Computed values

1. aqueous [Fe(NH2O)(H2O)5]²⁺, octahedral, sextet, ligand bound by 1 O on N; ligand, in any protonation state: hydroxylamine: ωB97M-V/SMD//B3LYP-D4 with no outer waters (remark: a ligand is largely a radical, so the oxidation state is only formal) Fe charge in Knizia's intrinsic atomic orbital scheme 1.45 e, intrinsic atomic orbital (IAO) charge of the NH2O ligand 0.07 e, IAO group charge averaged over the water ligands 0.10 e, net atomic charge of the most positive H from IAO population analysis 0.440 e, atomic spin population of iron 3.80
2. gas-phase dissociative electron attachment e⁻ + Et2S2 → CH3CH2SSCH2 + CH3⁻, parent molecule: diethyl disulfide: B2GP-PLYP-D3(BJ)//ωB97X-D3(BJ) (remark: not checked against measurements) thermodynamic energy threshold E_thr at 0 K 3.53 eV
3. *CH2C(C)CH → *CH2CC + *CH on the Al-terminated (100) facet of RuAl: optB88-vdW//rev-vdW-DF2 (remark: the same calculation in rev-vdW-DF2 missed its lab check) E_a from the adsorbed reactant 1.32 eV
4. beta-Ga2O3 [C2/m, no. 12], Ga-site Fe (Fe_Ga), octahedral Ga site, charge +2, 3 unpaired electrons, no free-carrier scattering, 1e20 defects/cm³, axes b < c < a: PBEsol (partly with r²SCAN force constants) + T-matrix and Boltzmann transport (remark: the same calculation in r2SCAN missed its lab check on dopants that give free carriers; the defect's scattering is probably a little low; leaves out scattering by the defect's spin or reorientation; the change in the bonds probably reaches beyond the atoms calculated; sensitive to a small gap between the defect's levels) lattice thermal conductivity along the a axis at 300 K 11.4 W/mK, b-axis lattice thermal conductivity κ_lat at 300 K 18.3 W/mK, κ_ph (⊥ ab, T = 300 K) 14.7 W/mK
5. amorphous HfO2 with 6.7 OH/nm², methoxo(methyl)bis(methylcyclopentadienyl)hafnium adsorbed on a full inhibitor layer of butanethiol (bound by BuSH + OH* → C4H9S* + H2O; 3.3 per nm²), less one molecule per cell,, at a gas pressure of 10 Pa, in a 1.19 nm² simulation cell: transition-state theory on ωB97M-V//r²SCAN+rVV10 (remark: not checked against measurements; one patch of a glass that a learned potential made; with estimated vibrations) log10(θ) at adsorption-desorption equilibrium for the intact molecule, 250 °C, reactions ignored -5.4
6. amorphous WO3 with 4.1 OH/nm² (model of the native oxide on W), inhibitor layer of 3-hexyne (bound by hexyne + H* → C6H11*), 1.46 nm² supercell: optB88-vdW//r²SCAN+rVV10 (remark: r2SCAN+rVV10 missed its lab check on layers' densities and losses; one patch of a glass that a learned potential made) stepwise reaction energy per added molecule for a coverage increase from 0 to 0.7 molecules/nm² -1.94 eV, stepwise reaction energy per added molecule for a coverage increase from 0.7 to 1.4 molecules/nm² -1.95 eV, stepwise reaction energy per added molecule for a coverage increase from 1.4 to 2 molecules/nm² -1.80 eV, stepwise reaction energy per added molecule for a coverage increase from 2 to 2.7 molecules/nm² -1.48 eV, stepwise reaction energy per added molecule for a coverage increase from 2.7 to 3.4 molecules/nm² -0.81 eV
7. a-Si3N4 with an areal density of 4.3 per nm² for NH2 and 4.3 per nm² for NH, tricarbonyl(trimethylenemethane)ruthenium adsorbed on a full inhibitor layer of butyltrihydroxysilane (bound by Si(nBu)(OH)3 + NH2* → SiC4H11O3* + NH3; 3.4 per nm²), less one molecule per cell,, 1.16 nm² supercell: transition-state theory on rev-vdW-DF2//r²SCAN+rVV10 (remark: not checked against measurements; one patch of a glass that a learned potential made; the reference layer relaxed to a lower form; the slab has a lower form; with estimated vibrations) Arrhenius activation energy E_a,des for desorption of the intact molecule, T = 250 °C 0.52 eV, log10[k_des,mol (s⁻¹)] at 150 °C 11.3, log10[k_des,mol (s⁻¹)] at 250 °C 12.5
8. fivefold site on the (01-12) surface of GaF3, reaction Ga* + 3 F* + Sn(acac)2(g) → Ga vacancy + GaF2(acac)(g) + SnF(acac)(g) at a top Ga atom (originally bonded to 5 F), 2.01 nm² surface cell: HSE06-D3(BJ)//r²SCAN+rVV10 (remark: r2SCAN+rVV10 missed its lab check on which materials etch) overall reaction energy per atom removed 2.93 eV
9. bare Si(100) in the p(2×2) buckled-dimer reconstruction, surface Si atom (bonded to 3 Si, and to Zr of the adsorbate; 0.2 Å below the adsorbate-free surface's top heavy atom; one of 2 alike) beside intact adsorbed ZrCl4, adsorbate coverage of 0.85 per nm²: r²SCAN ΔSCF on r²SCAN+rVV10 geometries (remark: its lab check passed, but had no case like this; partly dissociated, with a bond stretched by over 18%; at best metastable, as a reacted form is lower) binding energy E_b of the silicon 2p3/2 level with respect to the vacuum level of the surface without adsorbates (calibrated to one measured line) 103.52 eV, ΔE_B(Si 2p3/2) relative to the substrate line -0.73 eV, initial-state contribution to the substrate-referenced silicon 2p3/2 binding-energy shift -0.60 eV, Si 2p3/2 core-level shift from the substrate line (final-state part only) -0.13 eV
10. gas-phase reaction GeH3(SiMe3) → GeH2 + SiHMe3: ωB97M(2)//PBE0-D3(BJ) (remark: not checked against measurements) reaction enthalpy at 298 K 165.4 kJ mol⁻¹
11. α-quartz SiO2(0001) with 9.7 geminal silanols per nm², etch step (*O)2SiF(OH) + HCl(g) → (*O)2SiClF + H2O(g) (HCl replacing OH), 1.44 nm² cell: r²SCAN+rVV10 new Si-Cl bond length in the product 2.02 Å
12. wurtzite GaN [P6_3mc, no. 186], Ga-site Pt (Pt_Ga), charge 0, spin 3/2, about C3v symmetry, nucleus: Ga with 4 N at 1.94 to 1.95 Å, 6.38 Å from the atom with the most spin, mean of 6 alike: DD-PBE0 on HSE06 geometries (remark: the isotropic part lacks core polarization) ⁶⁹Ga isotropic hyperfine coupling 1.54 MHz, anisotropic part (A∥ − a_iso)/2 of the ⁶⁹Ga hyperfine interaction 0.22 MHz